DFT results

Task: estimate the PBE+D3(BJ) result for Bi2O3 (P-4b2).
Answer: calculated energy band gap 0.54 eV
Measurements on Bi2O3 (P21/c) find a band gap of 2.9 eV.

Task: estimate the GGA-PBE result for AlN (+1.2% uniaxial deformation along [11-20]).
Answer: min. optical phonon freq. at Γ (imag. as negative) 236.9 cm⁻¹, direction-averaged optical dielectric constant 4.555 and long-wavelength refractive index n∞ averaged over polarisation directions 2.134
Experimentally, unstrained AlN (P63mc) has an electronic permittivity of 4.6. Experimentally, unstrained AlN (wurtzite, P63mc) has a refractive index of 2.15 (300 K, infrared).

Task: estimate the GGA-PBE result for Ba4Se3O (Pm-3m).
Answer: bulk modulus 39 GPa

Task: estimate the GGA-PBEsol result for ordered Ba0.5Sr0.5F2 (P4/nmm) (biaxial ε∥ = -0.5%, (001) plane).
Answer: min. optical phonon freq. at Γ (imag. as negative) 64.75 cm⁻¹, direction-averaged optical dielectric constant 2.363, long-wavelength refractive index n∞ averaged over polarisation directions 1.537 and refractive index difference ne − no 0.005

Task: estimate the GGA-PBEsol result for AgCrS2 (R3m) (biaxial ε∥ = +2%, (0001) plane).
Answer: min. optical phonon freq. at Γ (imag. as negative) 42.62 cm⁻¹

Task: estimate the GGA-PBEsol result for Pb2HgB2O6 (R-3m) (remark: doubtful: it includes the strain energy of another functional's geometry).
Answer: E_form -1.54 eV per atom

Task: estimate the PET-OMAD-S+D3(BJ) (machine-learned potential) result for In3Ga2AlAs6 (P-4m2) (+3.6% strain along [100], no Poisson relaxation).
Answer: strain energy Es 10.48 meV/atom and uniaxial stress (+ tensile, − compressive) 3.649 GPa

Q: What does HSE06 hybrid DFT give for a sheet of PtSSe?
A: The calculated Eg^dir is 2.402 eV.

Task: estimate the GGA-PBE result for ordered In0.75Ga0.25P (P-43m).
Answer: atomic volume 25.0 A^3/atom

Task: estimate the GGA-PBEsol result for shandite-type Ni3Tl2S2 ((10-10) biaxial strain, ε∥ = +3%, ε⊥ = 0).
Answer: calculated energy band gap 0.00 eV

Task: estimate the GGA-PBE result for InBPSb (Pmm2).
Answer: E_form 0.17 eV per atom

Q: What does r2SCAN meta-GGA give for MoSiC2 (P3m1)?
A: The min. optical phonon freq. at Γ (imag. as negative) is 165.8 cm⁻¹.

Q: What does WC give for In4Ga3As7 (R3m) (R3m atomic arrangement with 14% mixed pairs) (remark: doubtful: it includes the strain energy of another functional's geometry)?
A: The energy relative to the R3m ordering with 29% unlike pairs is -0.302 meV/atom.

Task: estimate the r2SCAN meta-GGA result for W6RuPt (P4/mmm) (remark: doubtful: it includes the strain energy of another functional's geometry).
Answer: E_form 0.17 eV per atom

Q: What does GGA-PBE give for ordered Sn0.125Si0.875C (R3m) (biaxial ε∥ = +1%, (0001) plane)?
A: The electron effective mass is 0.45 m₀.

Task: estimate the MACE-MPA-0+D3(BJ) (machine-learned potential) result for KLiNb2O6 (R3) (remark: doubtful: it relaxed to a cell whose proportions differ from the given one's by over 8%).
Answer: E_form -2.60 eV per atom

Task: estimate the HSE06@PBE result for ZnSnO2 (P4mm).
Answer: calculated Eg^dir 2.577 eV

Q: What does PBE+D3(BJ) give for TaW3S7Se (P3m1)?
A: The E_form is -0.96 eV per atom.

Task: estimate the GGA-PBEsol result for InAsO4 (P3_121) (biaxial ε∥ = +2.4%, (0001) plane).
Answer: ε⊥ (normal to the (0001) plane) -0.940 %

Q: What does DFT-LDA give for SnSiO4 (Cmmm) (-1.6% biaxial strain in the (100) plane)?
A: The atomic volume is 9.4 A^3/atom.

Q: What does RPBE give for ordered ZnS0.75Se0.25 (P3m1)?
A: The E_form is -0.75 eV per atom.

Task: estimate the GGA-PBEsol result for ordered Sn0.25Ge0.125Si0.625 (Cm) (+2% uniaxial deformation along [100]).
Answer: largest Si–ligand distance in the first coordination shell 2.581 Å and ⟨ε⊥⟩ -0.520 %

Task: estimate the GGA-PBE result for ordered Mg0.5Zn0.5O (P3m1) (biaxial ε∥ = +0.75%, (11-20) plane).
Answer: ε⊥ (normal to the (11-20) plane) -0.733 %

Task: estimate the GGA-PBEsol result for In2AlAs2Sb (P3m1) (external pressure of 2 GPa).
Answer: min. optical phonon freq. at Γ (imag. as negative) 27.96 cm⁻¹

Q: What does GGA-PBE give for Cr2Rh3Sb (P-3m1)?
A: The atomic volume is 15.2 A^3/atom.

Q: What does DFT-LDA give for Mg2Cu3Ag (R-3m)?
A: The DOS within ~0.2 eV of EF is 0.401 states/eV per atom.

Task: estimate the PBE+D3(BJ) result for TiSn3S3Se5 (P3m1).
Answer: atomic volume 23.4 A^3/atom

Q: What does GW (G0W0 from PBE) give for GaAl2As2Sb (Cm)?
A: The calculated energy band gap is 1.45 eV.

Q: What does GGA-PBEsol give for α-WO3 (P4/ncc) (-3% uniaxial deformation along [110])?
A: The ⟨ε⊥⟩ is -0.443 %.

Task: estimate the GGA-PBEsol result for TiCuAl2 (Imm2) (+3% uniaxial strain along [010]).
Answer: calculated energy band gap 0.00 eV

Task: estimate the GGA-PBE result for FePt2Ni (P4/mmm) (+2% biaxial strain in the (110) plane) (remark: doubtful).
Answer: mean Fermi velocity ⟨vF⟩ 3.191 10⁵ m/s

Q: What does GGA-PBEsol give for La4Y2O9 (C2/m) (biaxial ε∥ = -0.75%, (100) plane)?
A: The atomic volume is 14.9 A^3/atom.